HgK₂Te₂ (Ibam), bismuth substitutional on tellurium, 1 in 12 | optPBE-vdW (remark: doubtful: it includes the strain energy of another functional's geometry) | ΔE_sub: 1.64 eV
Cd3Zn4Te7 (P1), Sb substituting for Te (site 3 of 7), 1 in 14 | DFT (LDA) (remark: doubtful: it includes the strain energy of another functional's geometry) | ΔE_sub: 1.37 eV